DFT results

crystal; system; theory; remark; result
gas-phase reaction [Sc(OtBu)3]2 → 2 Sc(OtBu)3; -; a collision-limit estimate on PBE0-D3(BJ); not checked against measurements; "upper bound on log10(k∞/s⁻¹) at 200 °C -8.5; upper bound on log10(k∞/s⁻¹) at 300 °C -2.8; upper bound on log10(k∞/s⁻¹) at 400 °C 1.2"
surface reaction CH3CH2CH2CH_ads → CH3CH2CH2C_ads + H_ads on single-crystal Ni(111); -; harmonic transition-state theory on optB88-vdW//rev-vdW-DF2; the same calculation in rev-vdW-DF2 missed its lab check on barriers; "log10 kf(200 °C) in s⁻¹ 11.9; log10 kf(300 °C) in s⁻¹ 12.2; log10 kf(400 °C) in s⁻¹ 12.4; log10 of the reverse reaction rate per site in s⁻¹ at unit coverages and 300 °C 6.3"
β-silicon carbide; Sn substitutional on Si (Sn_Si), charge-neutral; HSE06 (partly with r2SCAN force constants) + T-matrix and Boltzmann transport; "the same calculation in r2SCAN missed its lab check; may not be converged in the phonon mesh; rough, as it's largely extrapolated to long waves; from a small supercell, whose images affect the defect strongly"; κL at 300 K with 1 × 10²¹ defects/cm³ 72.5 W/(m K)
initially bare Cu(111), after adsorbing 1.5 N per nm²; removal of one surface atom as Cu(g), 0.66 nm² cell; r2SCAN+rVV10; "not checked against measurements; an upper bound"; energy required for removal at the least strongly held site found, any ligands being taken from the surface 4.91 eV